{"formula": "Y2Pt3", "sg": "C2/m", "xc": "DFT (r2SCAN)", "elastic constant C46 [GPa]": -2.5}